crystal  system  method  remark  result
amorphous Al<sub>2</sub>O<sub>3</sub> with 7.2 OH/nm²  reaction Ru(dmpd)2 → Ru(dmpd)* + dmpd* (Ru(dmpd)2 = bis(2,4-dimethylpentadienyl)ruthenium), 2.22 nm² of surface per supercell  rev-vdW-DF2//r2SCAN+rVV10  r2SCAN+rVV10 missed its lab check on barriers; a higher saddle may lie on the way; an approximate top, which may be no true saddle; one patch of a glass that a learned potential made; other bonds change too; the slab has a lower form  ΔE‡ (from the adsorbed state) 2.92 eV; apparent activation energy relative to the separated reactants 1.91 eV
amorphous SiO2 with 4.1 OH per nm²  reaction O-[C10H23Si]* + Hf(NMe2)4 → O-Hf(NMe2)3* + [C10H23Si]NMe2 (Hf(NMe2)4 = tetrakis(dimethylamido)hafnium) at a full inhibitor layer of (dimethylamino)dimethyl(octyl)silane (bound by SiMe2(nOct)(NMe2) + H* → SiC10H23* + C2H7N; 2.8 per nm²), 1.45 nm² cell  rev-vdW-DF2//r2SCAN+rVV10  not checked against measurements; one patch of a glass that a learned potential made; the slab has a lower form  apparent activation energy relative to the separated reactants 2.17 eV; ΔE‡ (from the adsorbed state) 3.05 eV; ΔE, separated reactants → adsorbed products 1.41 eV; E(separated products) − E(separated reactants) 0.73 eV
bare amorphous HfO2  tetrakis(dimethylamido)hafnium adsorbed on a full inhibitor layer of aniline (bound by aniline → C6H6N* + H*; 1.7 per nm²), less one molecule per cell,, 1.19 nm² cell  transition-state theory on rev-vdW-DF2//r2SCAN+rVV10  not checked against measurements; one patch of a glass that a learned potential made; the reference layer relaxed to a lower form; with estimated vibrations  Arrhenius desorption activation energy of the intact molecule at 250 °C 2.46 eV; decadic logarithm of the molecular desorption rate constant in s⁻¹ at 150 °C -6.3; decadic logarithm of the molecular desorption rate constant in s⁻¹ at 250 °C -0.7; decadic logarithm of the molecular desorption rate constant in s⁻¹ at 350 °C 3.1
bare Cu(111)  reaction [C4H9S]* + AlEt3 → Et* + [C4H9S]AlEt2 (AlEt3 = triethylaluminium) at a full inhibitor layer of butanethiol (bound by BuSH → C4H9S* + ½ H2; 6.1 per nm²), 1.48 nm² cell, gas at 10 Pa  transition-state theory on optB88-vdW//r2SCAN+rVV10  not checked against measurements; a higher saddle may lie on the way; a surface atom is drawn up, over an unknown barrier; an inhibitor lifts off the surface, over an unknown barrier; an unconfirmed saddle; with estimated vibrations  log10 of the net turnover frequency in s⁻¹ at 150 °C, neglecting competing reactions -15.6; log10 of the net turnover frequency in s⁻¹ at 250 °C, neglecting competing reactions -11.8; log10 of the net turnover frequency in s⁻¹ at 350 °C, neglecting competing reactions -9.5